Within PBEsol ΔSCF on r²SCAN+rVV10 geometries, a C atom (bonded to 3 H and C) of intact adsorbed BuSH on bare monoclinic HfO2(-111) (coverage 0.76 per nm²) (remark: not checked against measurements) is found to have a core-level C 1s binding-energy shift (relative to C bonded to 3 H and C in gaseous BuSH) of -0.92 eV.

Within PBEsol ΔSCF on r²SCAN+rVV10 geometries, a C atom (in a molecule with no bond to the surface; bonded to 3 C and Ru; one of 3 alike) of intact adsorbed (2,4-dimethylpentadienyl)(ethylcyclopentadienyl)ruthenium on amorphous Al2O3 with 7.2 OH per nm² (coverage 0.90 per nm²) (remark: not checked against measurements; one small patch, and a learned potential made the glass; the surface is metastable, as it has a lower form) is found to have a core-level C 1s binding-energy shift (relative to C bonded to 3 C and Ru in gaseous Ru(EtCp)(dmpd), a mean over 3 such atoms) of -0.37 eV.